Simulation summary

Crystal; Space group; Case; Method; Remark; Result
GeSi5C5Sn; Cm; -; PBEsol; -; "unit cell dimension a 12.29 angstrom; unit-cell edge length b 3.231 angstrom; unit-cell edge length c 7.912 angstrom; mass per unit volume 4.287 g cm⁻³; mean nearest-neighbour distance 1.962 angstrom; conventional-cell β 105.1 deg"
CdF2; -; sheet; HSE06; -; calculated minimum direct band gap 5.909 eV
In3AlAs4; Cm, #8; -; PBEsol; -; "mass per unit volume 5.210 g cm⁻³; mean nearest-neighbour distance 2.543 angstrom; unit cell dimension a 14.02 angstrom; unit-cell edge length b 4.232 angstrom; unit-cell edge length c 7.323 angstrom; conventional-cell β 100.0 deg"
ZrFe6Sn6; P6/mmm, #191; -; PBE; -; net magnetic moment μ 0.00 Bohr magnetons per atom
Co2NiAl; Pmmm; -; PBEsol; -; net magnetic moment μ 0.65 Bohr magnetons per atom
Hg2SeTe; P-4m2, #115; -; Stillinger-Weber (force field); -; volume per atom 30.8 A^3/atom
TlVOF4; P21/c; -; r²SCAN; -; net magnetic moment μ 0.00 Bohr magnetons per atom
WSSe; -; sheet, -0.8% biaxial strain in its plane; PBE0@PBE; doubtful; electron affinity 3.37 eV
Cr2Te2P; -; 2D sheet; PBEsol; not the ground state; calculated energy band gap 0.00 eV
β-Ga2O3; -; (100)-plane biaxial strain: -1%; GFN1-xTB (tight binding); -; "strain-induced change in total energy 1.114 meV/atom; mean in-plane stress σ_∥ (positive = tensile) -1.504 GPa"
ZrPtS2Se2; C2/m, #12; (100)-plane biaxial strain: -0.5%; PBE+D3(BJ); -; volume per atom 20.8 A^3/atom
LaLuTa2O8; C2, #5; -; PBE; -; volume per atom 13.0 A^3/atom